formula; space group; system; method; remark; result
Mn2 Sb2 Sr1; P-3m1; +2% equibiaxial strain in (0001), other strain components zero; HSE06; "not the ground state; doubtful: it relaxed to a cell whose proportions differ from the given one's by over 8%"; theoretical E_g 0.2 eV
TiNbVBi; I4/mmm; +0.5% biaxial strain in the (100) plane; r2SCAN; -; volume per atom 18 A^3/atom